* TaCuS3 in P-1, #2, interstitial H atom: r2SCAN, against HSE06's band edges formation energy of interstitial H⁺ at the valence-band top 0.23 eV
* AuNbTaC in R-3m, #166: r2SCAN net magnetic moment 0.0 μB/atom